First-principles data

When the BaAl2Te4 (100) surface in I422 (16.9 Å film) is calculated with rev-vdW-DF2 (remark: doubtful: it includes the strain energy of another functional's geometry), the surface energy per unit area is 0.3 J m-2.
When the Bh-ordered CoPt (11-20) surface (6.7 Å film) is calculated with DFT (LDA) (remark: doubtful: it includes the strain energy of another functional's geometry), the surface energy per unit area is 2.6 J m-2.
When the (11-20) surface of LiCuSn2 in P-3m1 (6.4 Å film) is calculated with DFT-PBE, the surface energy per unit area is 0.7 J m-2.
When the (11-20) surface of NbWC in P3m1 (6.2 Å film) is calculated with MACE-MPA-0 (machine-learned potential), the surface energy per unit area is 2.8 J m-2.
We ran DFT-PBEsol on the MnP-type WP (100) surface in Pnma (8.5 Å film) (remark: doubtful: it includes the strain energy of another functional's geometry) and found that its surface energy per unit area is 2.5 J m-2.
When the rutile SnO2 (001) surface (9.6 Å film) is calculated with DFT-PBEsol, the surface energy per unit area is 2.0 J m-2.
When the TiAg3 (111) surface in Pm-3m (7.1 Å film) is calculated with DFT-PBEsol, the surface energy per unit area is 1.1 J m-2.
We ran PET-OMat-S (machine-learned potential) on the Li2AgP (0001) surface in P63/mmc (11.4 Å film) and found that its surface energy per unit area is 0.4 J m-2.
When the HfCoNiSi2 (100) surface in I-4m2 (5.5 Å film) is calculated with DFT-PBEsol, the surface energy per unit area is 2.6 J m-2.
We ran DFT-PBE on the (110) surface of NaI in Fm-3m (9.1 Å film) (remark: doubtful: it includes the strain energy of another functional's geometry) and found that its surface energy per unit area is 0.2 J m-2.
When the NbP (110) surface in I41md (7.0 Å film) is calculated with DFT (LDA) (remark: doubtful: it includes the strain energy of another functional's geometry), the surface energy per unit area is 2.6 J m-2.
We ran DFT-PBE on the D022 NbPd3 (100) surface (3.9 Å film) and found that its surface energy per unit area is 2.0 J m-2.
We ran DFT-PBEsol on the VN (11-20) surface in P63mc (7.4 Å film) and found that its surface energy per unit area is 1.7 J m-2.
When the ZrGeTe4 (110) surface in Cmc21 (3.8 Å film) is calculated with DFT-PBE, the surface energy per unit area is 0.3 J m-2.
When the SrGa2Al2 (010) surface in Imm2 (6.7 Å film) is calculated with PET-OMAD-S (machine-learned potential), the surface energy per unit area is 0.8 J m-2.
We ran DFT (LDA) on the ZrTi2 (11-20) surface in P-6m2 (4.7 Å film) (remark: doubtful: it includes the strain energy of another functional's geometry) and found that its surface energy per unit area is 1.9 J m-2.
We ran PBEsol+D3 on the GeSi2N4 (010) surface in P21/m (4.4 Å film) (remark: doubtful: it includes the strain energy of another functional's geometry) and found that its surface energy per unit area is 3.0 J m-2.
We ran PBEsol+D3(BJ) on the BaBiO2Cl (100) surface in Cmcm (11.6 Å film) (remark: doubtful: it includes the strain energy of another functional's geometry) and found that its surface energy per unit area is 1.2 J m-2.
When the (11-20) surface of NaBeAs in P63/mmc (3.8 Å film) is calculated with DFT-PBEsol, the surface energy per unit area is 0.8 J m-2.
We ran SevenNet-0 (machine-learned potential) on the PtNiSi2 (010) surface in Pmc21 (17.2 Å film) and found that its surface energy per unit area is 1.6 J m-2.
We ran PBE+D3(BJ) on the (10-10) surface of LiCl in P63mc (10.2 Å film) and found that its surface energy per unit area is 0.4 J m-2.
When the (10-10) surface of layered hexagonal AlN in P63/mmc (14.3 Å film) is calculated with DFT (r2SCAN), the surface energy per unit area is 2.1 J m-2.
When the (11-20) surface of TaSiC2 in R3m (4.8 Å film) is calculated with DFT-PBEsol, the surface energy per unit area is 2.1 J m-2.
When the TiNbSi4 (010) surface in Amm2 (5.3 Å film) is calculated with SevenNet-0 (machine-learned potential), the surface energy per unit area is 1.7 J m-2.
We ran MACE-MPA-0 (machine-learned potential) on the rock-salt InAs (001) surface (11.5 Å film) and found that its surface energy per unit area is 0.3 J m-2. In the lab, InAs (F-43m) shows a surface energy of 0.43 J/m² (single crystal, (110) face, indentation).
We ran DFT-PBEsol on the RuNi7Si4 (100) surface in C2/m (5.1 Å film) and found that its surface energy per unit area is 2.3 J m-2.
We ran SevenNet-0 (machine-learned potential) on the AgTcO4 (001) surface in I41/a (5.5 Å film) and found that its surface energy per unit area is 0.1 J m-2.
When the (10-10) surface of NiAl in R-3m (5.5 Å film) is calculated with DFT-PBEsol, the surface energy per unit area is 1.9 J m-2.
When the In5P3Bi2 (100) surface in I-4m2 (4.4 Å film) is calculated with revPBE (remark: doubtful: it includes the strain energy of another functional's geometry), the surface energy per unit area is 0.2 J m-2.
We ran DFT-PBEsol on the rutile-type SiO2 (001) surface (6.7 Å film) and found that its surface energy per unit area is 3.0 J m-2. When SiO2 (amorphous) is measured, the mean surface energy is 0.26 J/m² (296 K, total surface energy, anhydrous, heat of solution).
We ran RPBE on the ZrSnSe4 (110) surface in Imma (5.4 Å film) (remark: doubtful: it includes the strain energy of another functional's geometry) and found that its surface energy per unit area is 0.2 J m-2.
We ran DFT (LDA) on the FeB-type LaSi (001) surface (5.9 Å film) and found that its surface energy per unit area is 1.2 J m-2.